Computed values

* Mo(NH)Cl3* decomposition to MoNCl3* + H* over Mo/N-terminated β-Mo2N(001): optB88-vdW//rev-vdW-DF2 (remark: this method puts whole depositions too far uphill; the program warned about an electronic state) reaction energy (each species adsorbed separately) -0.05 eV
* reaction TaCp(CO)* → Ta(CO)* + (Cp)* on Al-terminated Al3Ta(110): optB88-vdW//rev-vdW-DF2 (remark: this method puts whole depositions too far uphill) reaction energy (each species adsorbed separately) 1.90 eV
* CH2CH(a) → CH2C(a) + H(a) on the Mo(111) facet: RPBE//rev-vdW-DF2 (remark: not checked against measurements) reaction energy (each species adsorbed separately) -0.39 eV
* the reaction SiH2N(C(CH3)(NCH3))(CH3)* → Me-amd* + SiH2* on Si-terminated CoSi2(111), Me-amd: N,N'-dimethylacetamidinate: r2SCAN+rVV10//rev-vdW-DF2 (remark: not checked against measurements) reaction energy (each species adsorbed separately) 0.13 eV
* a-TiO2 with an OH site density of 4.1 sites/nm², reaction Ru(tmm)(CO)3 → Ru(tmm)(CO)2* + CO (Ru(tmm)(CO)3 = tricarbonyl(trimethylenemethane)ruthenium) at a full inhibitor layer of acetic acid (bound by AcOH + OH* → C2H3O2* + H2O; 4.1 per nm²), less one molecule per cell,, lateral cell area: 1.46 nm²: HSE06-D3(BJ)//r2SCAN+rVV10 (remark: not checked against measurements; one patch of a glass that a learned potential made) reaction energy (from the separated reactants to the adsorbed products) 0.41 eV, reaction energy (from the separated reactants to the separated products) 0.73 eV
* the reaction CCHCHCCHC* → CHCCHCHC* + C* on Rh(111): RPBE//rev-vdW-DF2 (remark: not checked against measurements) reaction energy (each species adsorbed separately) 0.08 eV
* hydroxylated α-Al2O3(0001), with 15.3 bridging OH per nm², reaction O-H* + O-ZrCl3* → (O)2ZrCl2* + HCl (later ligand exchange; following O-H* + ZrCl4 → O-ZrCl3* + HCl; the grafted Zr is bonded to one O and two OH of the surface), 1.37 nm² cell: RPBE//r2SCAN+rVV10 (remark: not checked against measurements; other bonds change too) reaction energy (to the separated products) 1.30 eV, reaction energy (to the adsorbed products, before desorption) 1.08 eV, desorption energy of the gaseous product 0.21 eV
* C2H4(ads) → 2 CH2(ads) on IrSi(011) (Si termination, cell axes b < a < c): RPBE//rev-vdW-DF2 (remark: not checked against measurements) reaction energy (each species adsorbed separately) 0.37 eV
* reaction Al(CH3CH(CH2)CH3)I2* → AlI2* + CH3CH(CH2)CH3* on Al-terminated θ-CuAl2(001): r2SCAN+rVV10//rev-vdW-DF2 (remark: this method puts whole depositions too far uphill) reaction energy (each species adsorbed separately) 0.17 eV
* amorphous MoO3 with 4.1 OH per nm² (a model of molybdenum's native oxide), reaction O-H* + HfCpCl3 → O-Hf(C5H5)Cl2* + HCl (HfCpCl3 = trichloro(cyclopentadienyl)hafnium), 1.46 nm² cell: rev-vdW-DF2//r2SCAN+rVV10 (remark: not checked against measurements; one patch of a glass that a learned potential made) reaction energy (from the separated reactants to the adsorbed products) -0.47 eV, reaction energy (from the separated reactants to the separated products) 0.05 eV, desorption energy of the gaseous product 0.52 eV
* Si(100) 2×1 with both atoms of every dimer bearing one H, etch step (*Si)2(*SiH)SiF + F(g) → (*Si)2SiF2 + *SiH• (F• breaking the Si-Si dimer bond), lateral cell area of 1.18 nm²: HSE06-D3(BJ)//r2SCAN+rVV10 (remark: not checked against measurements) reaction energy (from the separated reactants to the product) -3.83 eV
* dehydrated surface of amorphous SiO2 bearing strained, exposed Si centers and 1.4 free OH groups per square nanometer, reaction PCl3 → PCl2* + Cl* (opening one of the surface's Si-O bonds), lateral cell area: 1.45 nm²: optB88-vdW//r2SCAN+rVV10 (remark: not checked against measurements; one patch of a glass that a learned potential made; the slab has a lower form) reaction energy (from the separated reactants to the adsorbed products) -1.60 eV
* clean (0001) facet of Ru, reaction RuCpEt(CO)2 → Ru(C5H5)Et(CO)* + CO* (RuCpEt(CO)2 = dicarbonyl(cyclopentadienyl)(ethyl)ruthenium) at a full inhibitor layer of bis(dimethylamino)dimethylsilane (bound by SiMe2(NMe2)2 → SiC6H17N2* + ½ H2; 1.9 per nm²), less one molecule per cell,, lateral cell area: 1.57 nm²: r2SCAN+rVV10 (remark: not checked against measurements) reaction energy (from the separated reactants to the adsorbed products) -3.22 eV
* reaction Al(CH3CH(CH3)O)(N(CH3)2)2* → Al(N(CH3)2)2* + CH3CH(CH3)O* on Al-terminated γ-TiAl(110): rev-vdW-DF2 (remark: this method puts whole depositions too far uphill) reaction energy (each species adsorbed separately) 0.05 eV
* CH3C(O)CH2O(a) → CH3C(CH2)O(a) + O(a) on the Cu(111) facet: RPBE//rev-vdW-DF2 (remark: not checked against measurements) reaction energy (each species adsorbed separately) 0.58 eV
* SiCl3F* → SiCl2F* + Cl* on the Si-terminated (10-11) surface of hexagonal MoSi2: optB88-vdW//rev-vdW-DF2 (remark: not checked against measurements) reaction energy (each species adsorbed separately) -0.77 eV